Simulation summary

crystal & space group & system & method & result \\
\hline
Co$_5$Mn$_6$Ge & Cmmm, no. 65 & - & r2SCAN & magnetization 2.13 T; spin polarisation P(E$_F$) 12 % \\
UAgNaS$_3$ & P2$_1$/m, no. 11 & - & r2SCAN & uranium site moment 1.90 μ_B \\
In2CrF6 & C2/m & - & r²SCAN+U+rVV10 & principal EFG component V$_{zz}$ at the In site -10.4 ×10²¹ V/m²; asymmetry parameter of the electric field gradient at In 0.93; abs(C$_Q$) for In 194 MHz; highest ν$_{NQR}$(In) 30.0 MHz; principal EFG component V$_{zz}$ at the Cr site 0.47 ×10²¹ V/m²; asymmetry parameter of the electric field gradient at Cr 0.63 \\
Sn$_4$Ir$_3$NiSr$_2$ & P$\bar{4}$m2, no. 115 & - & r2SCAN & Drude plasma frequency 3.63 eV; rms electron group velocity at E$_F$ 3.99 ×10⁵ m/s; interconnect figure of merit ρλ 16.4 ×10⁻¹⁶ Ω m²; min. plasma freq. 2.00 eV; highest plasma frequency ω$_p$ in any direction 4.21 eV; resistivity–mean free path product along the best axis 12.3 ×10⁻¹⁶ Ω m² \\
NiSr$_4$Ba & C2/c, no. 15 & - & r2SCAN & ρλ along the worst axis 71.2 ×10⁻¹⁶ Ω m²; spin polarisation of the current -2 % \\
Pt$_2$Ir$_2$La$_2$P$_3$ & I$\bar{4}$m2, no. 119 & - & r2SCAN & minimum platinum–phosphorus bond distance d$_{min}$ 2.34 Å; minimum iridium–phosphorus bond distance d$_{min}$ 2.46 Å; minimum lanthanum–phosphorus bond distance d$_{min}$ 3.11 Å \\
Ga$_3$Ir$_2$La$_2$ & C2/m, no. 12 & 193Ir Mössbauer spectrum & r2SCAN & iridium isomer shift referenced to metallic iridium 0.69 mm/s \\
Ni$_2$PuSrP$_2$ & P$\bar{3}$m1, no. 164 & - & r2SCAN & plutonium site moment 4.65 μ_B; nickel site moment -0.16 μ_B; phosphorus site moment -0.05 μ_B \\
Zn$_4$Ag$_7$Mg & P$\bar{1}$, no. 2 & - & r2SCAN & bulk modulus 97 GPa \\
CuY$_3$SiSe$_7$ & P6$_3$, no. 173 & - & r²SCAN with spin–orbit coupling & magnitude of the valence-band spin splitting 120 meV; CB spin splitting 0.00 meV \\
K3Na2BiF9 & P-3m1 & - & r2SCAN & fluorine 2p occupation number per atom 5.7; centre of gravity of the occupied F 2p states with respect to the top of the valence band -2.52 eV \\
Ni$_6$HfGe$_4$ & P$\bar{6}$m2, no. 187 & - & r2SCAN & formation energy from the elements -0.38 eV/atom \\